Formula	System	Method	Remark	Result
Si₀.₅Ge₀.₅(100) terminated with OH on the Si atom and H on the Ge atom of every dimer, on alternate sides of the row	reaction Ru(tmm)(CO)3 → Ru(tmm)(CO)2* + CO (Ru(tmm)(CO)3 = tricarbonyl(trimethylenemethane)ruthenium), in-plane cell area 1.22 nm²	r2SCAN+rVV10	one random arrangement of the alloy	Ru-O distance at the transition state (a bond that the reaction forms) 2.63 Å; Ru-C distance at the transition state (a bond that the reaction breaks) 2.62 Å; lower bound on the transition state's imaginary frequency 126 cm-1
(0001) surface of wurtzite CoO bearing 5.7 bridging OH groups per square nanometre, representing cobalt native oxide	reaction RuCpEt(CO)2 → Ru(C5H5)Et(CO)* + CO (RuCpEt(CO)2 = dicarbonyl(cyclopentadienyl)(ethyl)ruthenium), in-plane cell area 1.40 nm²	r2SCAN+rVV10	-	Ru-O distance at the transition state (a bond that the reaction forms) 2.21 Å; Ru-C distance at the transition state (a bond that the reaction breaks) 2.47 Å; lower bound on the transition state's imaginary frequency 143 cm-1
amorphous InGaZnO4 with 6.9 OH per nm²	reaction Ru(dmbd)(CO)3 → Ru(dmbd)(CO)2* + CO (Ru(dmbd)(CO)3 = tricarbonyl(2,3-dimethylbutadiene)ruthenium), 1.16 nm² cell	r2SCAN+rVV10	one patch of a glass that a learned potential made; the slab has a lower form	Ru-O distance at the transition state (a bond that the reaction forms) 2.63 Å; Ru-C distance at the transition state (a bond that the reaction breaks) 2.41 Å; lower bound on the transition state's imaginary frequency 141 cm-1; zero-point correction to the transition-state energy (relative to the separated reactants) -0.02 eV
hydroxylated wurtzite ZnO(0001) (5.6 bridging OH/nm²)	reaction Ru(dmbd)(CO)3 → Ru(dmbd)(CO)2* + CO (Ru(dmbd)(CO)3 = tricarbonyl(2,3-dimethylbutadiene)ruthenium), in-plane cell area 1.08 nm²	r2SCAN+rVV10	the polar slab has an unscreened field	Ru-O distance at the transition state (a bond that the reaction forms) 2.42 Å; Ru-C distance at the transition state (a bond that the reaction breaks) 2.54 Å; lower bound on the transition state's imaginary frequency 41 cm-1